Calculated properties

formula	space group	system	functional	remark	ρλ along the c-axis [10⁻¹⁶ Ω m²]
alpha-Mg	-	external pressure of 0.5 GPa	RPBE	-	9.178
VTa2CN2	P3m1	-	PBEsol	doubtful	112.7